{"compound": "Li16Mn7VTe8O48", "space_group": "R3", "method": "r²SCAN+U", "net moment [μB/atom]": 0.28}
{"compound": "FeB-type PtNd", "method": "r2SCAN", "remark": "4f moments left out", "net moment [μB/atom]": 0.00}
{"compound": "monoclinic Ga2BaGe2O8", "space_group": "C2/c", "method": "r2SCAN", "net moment [μB/atom]": 0.00}
{"compound": "monoclinic SnBi8La8Ca7Ba8O48", "space_group": "C2/m", "method": "r²SCANh", "net moment [μB/atom]": 0.00}
{"compound": "antiperovskite Co3MgC", "method": "r2SCAN", "net moment [μB/atom]": 0.00}
{"compound": "AuZn5", "space_group": "P-62m", "method": "r2SCAN", "net moment [μB/atom]": 0.00}
{"compound": "pyrite-type platinic oxide", "method": "r2SCAN", "net moment [μB/atom]": 0.00}
{"compound": "LaAg", "space_group": "Pm-3m", "method": "LDA", "net moment [μB/atom]": 0.00}
{"compound": "Th4N3", "space_group": "I4/mmm", "method": "r2SCAN", "net moment [μB/atom]": 0.00}
{"compound": "orthorhombic Cu2ZnSiS4 (CZSiS)", "space_group": "Pmn21", "method": "r²SCANh", "net moment [μB/atom]": 0.00}
{"compound": "trigonal CoCu2F9", "space_group": "P-3m1", "method": "r2SCAN", "remark": "the magnetic order is undecided", "net moment [μB/atom]": 0.00}
{"compound": "rhombohedral SrZrO3 (strontium zirconium trioxide)", "space_group": "R3m", "method": "r²SCAN+rVV10", "net moment [μB/atom]": 0.00}